{"compound": "N_O defect in a-In-Ga-O (In/Ga = 1/2)", "system": "at an O site originally bonded to Ga at 1.87 Å, Ga at 1.88 Å, Ga at 2.04 Å", "method": "HSE06 (relaxed in HSE06)", "remark": "a learned potential made the glass; not checked against measurements, and a related check on crystals missed; the RPA puts such levels lower in energy; one site in one model", "(+1/-1) thermodynamic transition level below the conduction band edge [eV]": 0.86}
{"compound": "non-crystalline In–Ga–Zn oxide with [In]:[Ga]:[Zn] = 2:3:1", "system": "O atom (bonded to 3 Ga at 1.86 to 1.89 Å), defect-free, quenched sample 2", "method": "HSE06 on r2SCAN geometries", "remark": "such values missed their lab check; a learned potential made the glass", "C_Q(¹⁷O) [MHz]": 5.16}